DFT results

compound	symmetry	system	method	remark	result
hydroxylated α-cristobalite SiO₂(101) (single silanols, 4.9 OH/nm²)	-	reaction O-SiH2(NHtBu)* + H2O2 → O-SiH(NHtBu)(OH)* + H2O (oxidant's insertion; following O-H* + SiH2(NHtBu)2 → O-SiH2(NHtBu)* + tBuNH2; the grafted Si is bonded to one O of the surface), lateral cell size 1.63 nm²	rev-vdW-DF2//r2SCAN+rVV10	not checked against measurements	activation barrier (from the adsorbed state) 1.00 eV; transition-state energy (relative to the separated reactants) 0.28 eV; reverse barrier (from the adsorbed products) 5.50 eV
zinc-blende SiC	-	cobalt-for-silicon substitution, 3C polytype, charge -1, spin 2, about D2d symmetry, nucleus: Co with 4 C at 1.99 Å, part of the defect and with the most spin	PBEsol on HSE06 geometries	not checked against measurements; not a gapped ground state in this method	quadrupole coupling eQVzz/h of ⁵⁹Co 32.9 MHz
reaction Ru(CH2CHCHCH2)(PhEt)* + O* → Ru(PhEt)* + CH2CHCHCH2O* on Ru(0001) precovered with 5.0 O per nm²	-	1.59 nm² cell, PhEt: ethylbenzene	RPBE//rev-vdW-DF2	the barrier may be far too high, as the path may not begin at the reactant's lowest pose; the clean surface was searched harder than the layer; only an estimate, as no saddle converged; the clean surface's cell may differ in width; the clean surface's value is doubtful; it binds differently on the clean surface	energy of the transition state less that on the clean surface, both relative to the gas 1.01 eV
RhAl	Pm3̄m	lanthanum-for-rhodium substitution	DFT-r2SCAN	-	Bader charge of La 0.76 e; magnetic moment of La 0 μB; relaxation volume 23.0 Å³; shortest La-Al distance 2.82 Å; shortest La-Rh distance 2.98 Å
MoP	P6̄m2	silicon-for-molybdenum substitution	DFT-r2SCAN	not checked against measurements	solution energy (against bulk Si and bulk Mo) 4.17 eV
tantalum interstitial in hydrogenated silicon nitride glass (SiN:H), 20 at.% hydrogen	-	charge q = +1, EF − E_VBM = Eg/2, mean of the per-cell minimum-energy sites	DFT-r2SCAN	not checked against measurements; the glass is a bond-switching model; the glass settled further in some cells	solution energy (against bulk Ta) 1.72 eV; solution energy (against a free Ta atom) -6.20 eV
HfB₂	P6/mmm	diffusion of interstitial manganese	RPBE on r2SCAN geometries	not checked against measurements; may not be converged with the cell's size	solution energy at the highest saddle (against bulk Mn) 9.97 eV
vapor-phase conversion of MoF₅ to Mo(CH₃CH(CH₃)O)F₄ by protonolysis with CH₃CH(CH₃)OH (byproduct HF)	-	-	ωB97M-V//ωB97X-D3(BJ)	-	Eckart tunneling factor at the highest transition state (100 °C) 1; Eckart tunneling factor at the highest transition state (200 °C) 1; Eckart tunneling factor at the highest transition state (300 °C) 1; Eckart tunneling factor at the highest transition state (400 °C) 1
In₂O₃ with an amorphous structure	-	O atom (bonded to 4 In at 2.08 to 2.28 Å) (the lower in coupling of 2 such), melt-quench model no. 7, without defects	r2SCAN with semicore states	such values missed their lab check; a learned potential made the glass; the sign means little, as η is near 1	quadrupole coupling C_Q of ¹⁷O -2.16 MHz
hafnon (HfSiO₄)	-	lanthanum-for-hafnium substitution adjacent to a hydrogen interstitial defect, lowest-energy configuration for each charge state	DD-r2SCAN	not checked against measurements	relaxation volume (charge +2, Fermi level at the valence band top) 20.1 Å³; relaxation volume (charge +2, Fermi level at the conduction band bottom) 27.9 Å³
N on O's site near the interface of Al2O3 on Al0.25Ga0.75N(0001)	-	2.9 Å into the amorphous Al2O3 from interface 2, the N face, (000-1), of Al0.25Ga0.75N against Al2O3, at a site bonded to 3 Al, Fermi level at the VBM of Al0.25Ga0.75N, against N2 molecules and O2 molecules	DFT-r2SCAN	one site in one model; its depth differs with its charge; not checked against measurements	formation energy (charge +1) 6.03 eV
I* on Ir(111) with 5.8 pre-adsorbed I* per nm²	-	lateral cell area: 1.03 nm²	RPBE//rev-vdW-DF2	the same calculation in rev-vdW-DF2 missed its lab check on clean surfaces	adsorption energy (negative if bound) -1.46 eV; change in adsorption energy from the clean surface (positive if weaker) 0.91 eV
the reaction 5/2 Zr(CH3)2Cp2(g) + Si2Cl6(g) + 10 H2(g) → ZrSi2(s) + 3/2 ZrCl4(g) + 15 C2H4(g)	-	-	RPBE//rev-vdW-DF2	this method missed its lab check, putting depositions too far uphill	electronic reaction energy -1.25 eV; reaction free energy with each gas at 1 bar (200 °C) -3.98 eV; reaction free energy with each gas at 1 bar (300 °C) -4.80 eV; reaction free energy with each gas at 1 bar (400 °C) -5.56 eV
bare Ge(001)-2×1 surface	-	reaction AsH2C(CH3)3(g) → AsHC(CH3)3* + H* (dissociative adsorption; AsHC(CH3)3 goes to the Ge atom and H to the Sn atom) at the two atoms of one dimer (bare Ge and bare Sn), lateral cell area of 2.56 nm²	r2SCAN+rVV10	-	zero-point correction to the activation barrier (from the adsorbed state) -0.09 eV; zero-point correction to the transition-state energy (relative to the separated reactants) -0.08 eV; zero-point correction to the adsorption energy before reaction 0.02 eV; zero-point correction to the reaction energy (from the separated reactants to the product) -0.02 eV
β-Ga₂O₃	-	calcium-for-gallium substitution adjacent to a hydrogen interstitial defect, 6-coordinate Ga site, mean Ga–O bond length 2.00 Å, spin-only moments 1 μB (charge +1) and 0 μB (charge 0)	DFT-HSE06	such barriers missed their lab check, and real ones can be far lower	classical capture barrier from the configuration-coordinate curves (electron capture at charge +1) 0.99 eV
Os₂Al₃	I4/mmm	free-standing [110] nanowire (d = 1.18 nm), 35 atoms per unit cell, composition Al₂₁Os₁₄	DFT-r2SCAN	partly reconstructed from the ideal cut; magnetic here, unlike the bulk, perhaps spuriously	mean change in bond length on relaxing from the ideal cut -1.0 %; largest distance between nuclei across the wire 10.9 Å
InAlP₂, P-4m2 phase, with 6.25% of P replaced by S (1.4 × 10^21 cm^-3)	-	ordered-alloy model without spin-orbit coupling, periodic arrangement of neutral dopant atoms, undoped bulk r2SCAN cell dimensions	HSE06 on r2SCAN geometries	this method missed its lab check	computed change in the band gap (undoped host with as many electrons in jellium) -0.070 eV
the reactant complex of the gas-phase ligand exchange Rh(Me-amd)(CO)2 + SiH2Cl2 → RhCl(CO)2 + SiH2ClN(C(CH3)(NCH3))(CH3)	-	singlet; Me-amd: N,N'-dimethylacetamidinate	ωB97X-D3(BJ)	-	Rh-N distance (bond that the reaction breaks) 2.07 Å; Rh-N Mayer bond order (bond that the reaction breaks) 0.82; Si-Cl distance (bond that the reaction breaks) 2.06 Å; Si-Cl Mayer bond order (bond that the reaction breaks) 1.10; Rh-Cl distance (bond that the reaction forms) 4.88 Å; Rh-Cl Mayer bond order (bond that the reaction forms) 0.00
CH₂CHCH on the Al-terminated (101̄1) surface of Ni₂Al₃	-	-	rev-vdW-DF2	-	net Bader charge on the adsorbate -1.58 e; work function change on adsorption (one adsorbate per 1.21 nm²) -0.06 eV; highest harmonic wavenumber of the adsorbate 3005 cm-1
amorphous gallium-zinc oxide (1:1 Ga:Zn)	-	Ga atom (with a share of the trapped electrons; neighbours O at 1.83, 1.99 and 1.99 Å; nearest metal Zn at 2.52 Å; 3.05 Å from the defect) at interstitial H (charge -1; as a hydroxyl; nearest metals Zn at 2.3 Å, Zn at 2.5 Å, Zn at 2.6 Å, Zn at 2.6 Å and Ga at 2.8 Å)	HSE06 on r2SCAN geometries	such values missed their lab check; a learned potential made the glass; metals trap two of the electrons	quadrupole coupling C_Q of ⁷¹Ga -27.7 MHz; field-gradient asymmetry η 0.37
substitutional Rh on one Si site 1.9 Å below the Si-terminated TaSi₂(101̄2) surface	-	-	BEEF-vdW on rescaled rev-vdW-DF2 geometries	the same calculation in rev-vdW-DF2 missed its lab check on pure metals	substitution energy (Rh taken from solid Rh, Si returned to solid Si) 0.75 eV; segregation energy (from the like site 4.2 Å deep, negative if this site is favored) -0.42 eV
reaction Ni(CH2CHCH2)(Cp)* → Ni(CH2CHCH)(Cp)* + H* on Ni/Si-terminated NiSi(111) precovered with 1.9 (Cp) per nm²	-	lateral cell area: 1.54 nm²	rev-vdW-DF2	-	C-H distance in the transition state (breaking bond) 1.57 Å; magnitude of the transition state's imaginary frequency (rigid slab) 738 cm-1; net Bader charge on the adsorbate in the transition state -1.07 e; zero-point correction to the forward barrier -0.15 eV
isolated cobalt adatom on the (110) surface of copper subjected to 1.5% tensile biaxial strain	-	-	RPBE	not checked against measurements; the adatom is metastable, as it's lower once it enters or rearranges the surface	hopping diffusion barrier in the easiest direction 0.304 eV; hopping diffusion barrier in the second easiest direction 1.277 eV; barrier for exchange with a surface atom 0.317 eV
SiO₂/4H-SiC(11̄00)	-	C atom (bonded to 1 O at 1.44 Å and 3 Si at 1.90 to 1.93 Å; 2.5 Å from the defect's centre; 0.1 Å into the 4H-SiC from the interface) at interstitial H (charge +1; 2.1 Å into the 4H-SiC from the interface) in a stack	HSE06 ΔSCF	atoms' shifts narrowly missed their lab check; one small model of the interface	core-level C 1s binding-energy shift (relative to the mean line inside the 4H-SiC without the defect) 2.67 eV